{"formula": "ordered Hf0.5Zr0.5O2", "sg": "Pc", "case": "Cr_Hf center, polar orthorhombic phase, Hf and Zr in alternate (001) planes, charge -1, spin 3/2, about C1 symmetry, nucleus: O with 1 Cr at 2.10 Å, 2 Zr at 2.13 to 2.30 Å and 1 Hf at 2.24 Å, 2.1 Å from the atom with the most spin", "xc": "r2SCAN on HSE06 geometries", "remark": "the sign means little, as η is near 1", "¹⁷O CQ [MHz]": 1.17}
{"formula": "hydroxylated α-cristobalite SiO2(101) with 4.9 single silanols per nm²", "case": "reaction O-Cr(C5H5)* + H2O → O-Cr(OH)* + CpH (co-reactant's ligand exchange; following O-H* + CrCp2 → O-Cr(C5H5)* + CpH; the grafted Cr is bonded to one O and one OH of the surface), 1.63 nm² surface cell", "xc": "rev-vdW-DF2//r2SCAN+rVV10", "remark": "not checked against measurements", "adsorption energy before reaction (negative if bound) [eV]": -0.82, "ΔE_rxn from the separated reactants to the separated products [eV]": 0.66, "E(adsorbed products) − E(separated reactants), before desorption [eV]": -0.52, "desorption energy of the gas-phase product [eV]": 1.18}
{"formula": "beta-Ga2O3", "case": "Au_Ga center, at the Ga site with 6 O neighbors (average distance 2.00 Å), spin moment 0 μB in the +2 charge state and 1 μB in the +1 charge state", "xc": "DD-r2SCAN", "remark": "from an extrapolated curve; such barriers missed their lab check, and real ones can be far lower", "classical barrier to electron trapping by the defect in charge state +2, from configuration-coordinate curves [eV]": 1.51}
{"formula": "reaction Ti(N(CH3)2)3Cp(g) + 25/8 SiH2I2(g) → TiSi(s) + SiI4(g) + 3 CH3NCH2(g) + 5/2 C2H4(g) + 9/8 SiI2(g) + 17/8 H2(g)", "xc": "optB88-vdW//rev-vdW-DF2", "remark": "this method missed its lab check, putting depositions too far uphill", "electronic energy change of the reaction, ΔE [eV]": 5.69, "Gibbs free energy of reaction at 200 °C and 1 bar partial pressure of each gas [eV]": 1.43, "Gibbs free energy of reaction at 300 °C and 1 bar partial pressure of each gas [eV]": 0.62, "Gibbs free energy of reaction at 400 °C and 1 bar partial pressure of each gas [eV]": -0.20}
{"formula": "perovskite SrZrO3:Sc,Nb (1 Sc_Zr + 1 Nb_Zr per 8 f.u.)", "case": "energetically most favorable arrangement found, stress-free cell (P-1)", "xc": "DFT-PBEsol", "remark": "not checked against measurements; its force constants are noisier than usual", "lowest non-acoustic phonon frequency at the gamma point (40-atom cell, LO-TO splitting omitted) [1/cm]": 69, "maximum optical phonon frequency at Γ (40-atom cell, LO–TO splitting neglected) [1/cm]": 784}
{"formula": "Σ3 [1-10](111) symmetric tilt grain boundary in NiAl of CsCl type, doped with F on an interstitial site", "case": "most stable interstitial site that displaces no host atom, one solute atom per 0.57 nm²", "xc": "DFT-r2SCAN", "remark": "not checked against measurements", "solute segregation energy from a bulk interstitial position in NiAl (negative for binding) [eV]": -1.43}
{"formula": "the reaction Ir(hfac)(CO)2* → Ir(hfac)(CO)* + CO* on Ir(100)", "case": "hfac: hexafluoroacetylacetonate", "xc": "harmonic transition-state theory on optB88-vdW//rev-vdW-DF2", "remark": "the same calculation in rev-vdW-DF2 missed its lab check on barriers; a bond is so stretched that an adsorbate may be little more than its pieces; the barrier may be too low, as DFT didn't follow the whole path; it probably has a faster way to split", "log10 of the reverse rate coefficient in s⁻¹ per surface site at 300 °C, for unit coverages of the reacting species": 4.4}
{"formula": "rutile SnO2", "sg": "P42/mnm", "case": "C_O center, total magnetization 0 μB (charge +4) and 1 μB (charge +3), defect in a metastable atomic configuration at charges +4 and +3", "xc": "DFT-HSE06", "remark": "it has rearranged away from the named sites; one charge is never the lowest (negative U); the same atoms are lower as another defect; such barriers missed their lab check, and real ones can be far lower", "classical hole capture barrier at charge +3 from the configuration coordinate diagram [eV]": 0.06}
{"formula": "SiMe3(NHSiMe3) adsorbed on bare In0.5Ga0.5As(110)", "case": "coverage 0.51 per nm², intact", "xc": "r2SCAN+rVV10", "remark": "the alloy is an ordered stand-in", "closest bonding distance of adsorbate N to surface In [Å]": 2.48, "largest Si-N bond length change, adsorbed minus free molecule [Å]": 0.082, "largest N-H bond length change, adsorbed minus free molecule [Å]": 0.016}
{"formula": "gaseous BMe2(SiCl3)", "case": "name: dimethyl(trichlorosilyl)borane", "xc": "G0W0@ωB97X-D3(BJ)//ωB97X-D3(BJ)", "BE of occupied level 1 (levels counted from the highest, degeneracies grouped) [eV]": 10.4, "BE of occupied level 2 (levels counted from the highest, degeneracies grouped) [eV]": 11.6, "BE of occupied level 3 (levels counted from the highest, degeneracies grouped) [eV]": 12.0, "BE of occupied level 4 (levels counted from the highest, degeneracies grouped) [eV]": 12.2, "BE of occupied level 5 (levels counted from the highest, degeneracies grouped) [eV]": 12.6, "BE of occupied level 6 (levels counted from the highest, degeneracies grouped) [eV]": 13.2}
{"formula": "amorphous In-Ga oxide (In:Ga = 1:1)", "case": "O atom (bonded to 2 In and 1 Ga; 3.36 Å from the defect) at an O vacancy (charge 0; the missing O was bonded to 3 In and 1 Ga; nearest metals In at 1.6 Å, In at 2.0 Å, Ga at 2.4 Å, In at 2.4 Å and In at 3.7 Å)", "xc": "DFT-r2SCAN", "remark": "such values missed their lab check; a learned potential made the glass", "electric quadrupole coupling constant C_Q of the O-17 nucleus [MHz]": 4.92, "electric-field-gradient (EFG) asymmetry η": 0.19}
{"formula": "zinc-blende BN", "case": "Co_B center, charge -1, spin 3/2, about Td symmetry, nucleus: Co with 4 N at 1.82 Å, part of the defect and with the most spin", "xc": "PBEsol on HSE06 geometries", "remark": "transition-metal guests' couplings missed their lab check; the orbital term is left out, and may be large", "⁵⁹Co isotropic hyperfine parameter a [MHz]": -67.8, "axial part (A∥ − A_iso)/2 of the ⁵⁹Co hyperfine coupling [MHz]": 0.00}